Calculated properties

We ran r2SCAN+rVV10 on cubic sodium magnesium silver antimonide (NaMg₄Ag₃Sb₄) in #215 and found that its density is 5.64 g/cm3, its formation energy with respect to competing phases is 67 meV atom⁻¹ and its energy of cohesion is 2.72 eV atom⁻¹.
We ran r2SCAN on tetragonal lutetium boride (LuB₄) in #127 and found that its density is 7.43 g/cm3, its formation energy with respect to competing phases is -94 meV atom⁻¹, its energy of cohesion is 6.42 eV atom⁻¹ and its DOS at EF is 0.09 per eV per atom. Experimentally, it has a density of 7.37 g/cm³ (X-ray lattice parameters).
We ran r2SCAN+rVV10 on trigonal indium telluride (In₂Te) in #164 and found that its density is 6.56 g/cm3, its formation energy with respect to competing phases is 24 meV atom⁻¹, its energy of cohesion is 2.87 eV atom⁻¹ and its DOS at EF is 0.32 per eV per atom. In the lab, In2Te (phase not stated) shows a density of 6.47 g/cm³.
When Al3BS6 in P63 is calculated with r2SCAN, the density is 2.05 g/cm3 and the energy of cohesion is 4.49 eV atom⁻¹.
When Li2Ga3AlAs2Te4 in P-4m2 is calculated with r2SCAN+rVV10, the density is 4.70 g/cm3, the formation energy with respect to competing phases is 27 meV atom⁻¹ and the energy of cohesion is 3.32 eV atom⁻¹.
When tetragonal CuB₄As₃S₂ in #119 is calculated with r2SCAN, the density is 4.71 g/cm3, the formation energy with respect to competing phases is 87 meV atom⁻¹ and the energy of cohesion is 4.50 eV atom⁻¹.
We ran r2SCAN on Ti7NbN8 in R-3m and found that its density is 5.83 g/cm3, its formation energy with respect to competing phases is 2 meV atom⁻¹, its energy of cohesion is 6.70 eV atom⁻¹ and its DOS at EF is 0.39 per eV per atom.
When trigonal Sb₂Te₅ in #164 is calculated with rev-vdW-DF2, the density is 6.58 g/cm3, the formation energy with respect to competing phases is 135 meV atom⁻¹ and the DOS at EF is 0.74 per eV per atom.
When ZnV4O11 in C2/m is calculated with r2SCAN, the density is 4.18 g/cm3, the formation energy with respect to competing phases is 26 meV atom⁻¹ and the energy of cohesion is 5.58 eV atom⁻¹.
When monoclinic Mn₂PbTlSeBr₅ in #11 is calculated with r2SCAN+U+rVV10, the density is 5.99 g/cm3 and the formation energy with respect to competing phases is 19 meV atom⁻¹.
When tetragonal Hf₂Zr₂CuAu intermetallic in #123 is calculated with r2SCAN, the density is 11.15 g/cm3, the formation energy with respect to competing phases is 18 meV atom⁻¹, the energy of cohesion is 5.53 eV atom⁻¹ and the DOS at EF is 0.52 per eV per atom.
When tetragonal Mg₃Sr₃Li₇O₃F₁₃ in #129 is calculated with r2SCAN, the density is 3.56 g/cm3, the formation energy with respect to competing phases is 27 meV atom⁻¹ and the energy of cohesion is 4.87 eV atom⁻¹.
When orthorhombic copper vanadium oxide (Cu₂V₂O₇) in #43 is calculated with r2SCAN+U, the density is 4.01 g/cm3 and the formation energy with respect to competing phases is 8 meV atom⁻¹. Experiment gives it a density of 3.969 g/cm³ (α, single crystal, measured density).
We ran r2SCAN+rVV10 on orthorhombic beryllium oxide (BeO) in #62 and found that its density is 2.95 g/cm3, its formation energy with respect to competing phases is 54 meV atom⁻¹ and its energy of cohesion is 6.34 eV atom⁻¹. Experimentally, BeO (P63mc) has a cohesive energy of 1183.1 kJ/mol (298 K, enthalpy of atomisation at 298.15 K). Experimentally, BeO (wurtzite, P63mc) has a density of 3.02 g/cm³ (ceramic, 298 K).
When cubic inverse perovskite Sr₃SiO is calculated with r2SCAN+rVV10, the density is 4.04 g/cm3, the formation energy with respect to competing phases is 12 meV atom⁻¹ and the energy of cohesion is 4.21 eV atom⁻¹.
When monoclinic TaLaO₄ is calculated with r2SCAN, the density is 7.78 g/cm3, the formation energy with respect to competing phases is -56 meV atom⁻¹ and the energy of cohesion is 7.37 eV atom⁻¹.